Formula	Symmetry	System	Functional	Remark	Result
wurtzite AlN	P63mc	Y on Al's site next to Y on Al's site, charge -1, spin 1/2, about Cs symmetry, nucleus: Al with 4 N at 1.86 to 1.94 Å, 3.08 Å from the atom with the most spin	PBEsol on HSE06 geometries	the isotropic part lacks core polarization	isotropic ²⁷Al hyperfine coupling a 42.3 MHz; axial ²⁷Al hyperfine coupling b (A∥ = a + 2b) 6.98 MHz
clean p(2×2)-reconstructed Ge(100) surface with asymmetric (buckled) dimers after uptake of 1.6 S atoms/nm²	-	reaction S(g) → S(surface), 1.28 nm² cell	HSE06//r²SCAN+rVV10	r2SCAN+rVV10 missed its lab check on metals; a rebuilt layer, which a real surface needn't reach	mean reaction energy (from zero up to this coverage) -3.94 eV